First-principles data

| Formula | Space group | System | Functional | Remark | Result |
|---|---|---|---|---|---|
| Hf<sub>4</sub>S<sub>4</sub>SeTe<sub>3</sub> | P3m1 | La-on-Hf substitution (next to 3 S and 3 Se), 1 in 12 | r2SCAN+D3(BJ) | - | density of states within about 0.4 eV of the Fermi energy 0.199 states/eV per atom |
| spinel Mg<sub>2</sub>VO<sub>4</sub> | - | Hf-on-vanadium substitution, 1 in 4 | GGA-PBEsol | - | cell length a 8.399 Å; average of the 4 shortest interatomic distances from the doping site 1.956 Å; per-atom volume change ΔV/V<sub>0</sub> 2.619 % |
| rubidium aluminate | I-42d | - | GGA-PBEsol | without LO-TO splitting | maximum zone-center phonon frequency (no LO-TO splitting) 857 cm⁻¹ |
| Ta<sub>4</sub>Nb<sub>2</sub>C<sub>3</sub> | P3m1 | neutral Ta-on-Nb antisite defect (site 1 of 2), 36-atom cell | GGA-PBEsol | - | density of states within about 0.4 eV of the Fermi energy 0.333 states/eV per atom |